- orthorhombic Fe<sub>2</sub>BiSbO<sub>8</sub> (space group Immm, orthorhombic): BLYP (remark: doubtful: the gap is so narrow that the bands may be crossed or inverted) calculated energy gap 0.1 eV
- half-Heusler TaPtGa, uniaxial strain ∥ [110]: +1%: DD-RSH-CAM calculated energy gap 1.1 eV
- trigonal SrAlGaGe<sub>2</sub>O<sub>8</sub> (space group P3, trigonal): LC-ωPBE calculated energy gap 11.0 eV
- monoclinic CaZnP (space group C2/m, monoclinic), uniaxial strain ∥ [010]: +2%: GW (G0W0 from r2SCAN) calculated energy gap 1.2 eV
- Ga3AlP2As2 (space group Fmm2), +1.8% shear strain between [010] and [001]: DD-RSH-CAM calculated energy gap 2.0 eV
- Ge2STe (space group R-3m): HSE06 calculated energy gap 0.4 eV
- triclinic HgGaBr<sub>4</sub> (space group P-1, triclinic), P = 4.5 GPa: GW (G0W0 from r2SCAN) calculated energy gap 4.0 eV
- GaAlN2 (space group I-42d), -2.25% biaxial strain in the (001) plane, other dimensions held: DD-r2SCANH calculated energy gap 5.3 eV
- rhombohedral Sc<sub>2</sub>YGaN<sub>4</sub> (space group R3m, rhombohedral): PBEsol calculated energy gap 0.4 eV
- NaSnAlF6 (space group P1): PBEsol calculated energy gap 4.4 eV
- orthorhombic zirconium germanate (ZrGeO<sub>4</sub>) (space group Cmmm, orthorhombic), ε<sub>biax</sub> = -0.8% in the (010) plane: AM05 calculated energy gap 1.4 eV
- CsRb2YI6 (space group R3): GW (G0W0 from HSE06) calculated energy gap 6.1 eV
- HfTiSi2 (space group Pmn21): PBEsol calculated energy gap 0.0 eV
- Cu (space group Fm-3m), +1.5% biaxial strain in the (110) plane: HSE06 calculated energy gap 0.0 eV [measured: unstrained Cu (Fm-3m): band gap 0 eV (a metal, no gap)]
- CsGaCl3 (space group P-1): HSE06 calculated energy gap 5.0 eV
- orthorhombic B<sub>5</sub>N<sub>3</sub>PAs (space group Imm2, orthorhombic), P = 6 GPa: HSE06 calculated energy gap 1.2 eV